Simulation summary

1. Al on Ti's site in a stack of amorphous ZrO2 between TiN(001) electrodes with 5.2 more O per nm², in the electrode's outer plane at interface 1, at a site bonded to 5 N + 1 O, 8.6×10¹³ per cm²: r2SCAN (remark: one site in one model) Al–O bond length, the shortest bond of the Al atom 1.790 Å, atoms-in-molecules (AIM) net charge on the aluminum atom 2.54 e